First-principles data

With r2SCAN+rVV10, we obtain for a free-standing ZrO$_{2}$ slab (parent phase: polar orthorhombic Pca21, orientation: (010), cation layers: 4) (P ∥ c, 2 H$_{2}$O(ads) per face, 27 Å² cell) (remark: not checked against measurements; it may have no barrier to the lower form; sensitive to the arrangement of H; only metastable; the k-mesh can miss a band edge) an EA (bulk band edge, mean of both faces) of 2.82 eV.
Calculations on a free-standing (010) film of 8 cation layers cut from polar orthorhombic (Pca21) Hf0.5Zr0.5O2 (polar axis c, Hf and Zr in alternate planes, with 2 × (O replaced by 2 F) on each face per 27 Å² cell) with r2SCAN+rVV10 (remark: not checked against measurements; the k-mesh can miss a band edge) yield an EA (bulk band edge, mean of both faces) of 3.24 eV.
Calculations on an isolated slab with 8 metal-atom layers built from bulk Fm-3m HfO$_{2}$ in the (100) orientation (clean slab with symmetry constraints) with one-shot HSE06 on r2SCAN+rVV10 orbitals and geometries (remark: not checked against measurements; keeps its phase only while its symmetry is held; the k-mesh can miss a band edge) yield an EA (bulk band edge, mean of both faces) of 3.41 eV.